We ran DFT-r2SCAN on Zn on Si's site next to interstitial Fe in diamond cubic Si (Fd-3m) (net spin 4 μB at charge 0 and 3 μB at charge -1) (remark: such barriers missed their lab check, and real ones can be far lower) and found that its Marcus barrier for electron capture in charge state 0 is 0.16 eV and its hole capture barrier from Marcus theory (initial charge state -1) is 0.66 eV.
When the (H_i + F_i) complex in monoclinic HfO2 (M_tot = 1 μ_B at q = -1, M_tot = 0 μ_B at q = -2, metastable state at q = -1) is calculated with DFT-r2SCAN (remark: one charge is never the lowest (negative U); the pair isn't bound at some charges; such barriers missed their lab check, and real ones can be far lower), the Marcus barrier for electron capture in charge state -1 is 0.09 eV.